DFT results

MgHfPt$_{2}$Bi$_{2}$ (I$\bar{4}$2d), (110) facet, 4.6 Å thick film | DFT (r2SCAN) | ionisation energy: 4.08 eV
silver permanganate (P2$_{1}$/c), (010) facet, 4.2 Å thick film | r2SCAN+rVV10 | ionisation energy: 6.92 eV
ordered Rb$_{0.5}$Na$_{2.5}$As (Immm), (010) facet, 13.4 Å thick film | TASK | ionisation energy: 2.17 eV
Ga$_{2}$SSe$_{2}$ (Cm), (010) facet, 9.4 Å thick film | optPBE-vdW | ionisation energy: 5.86 eV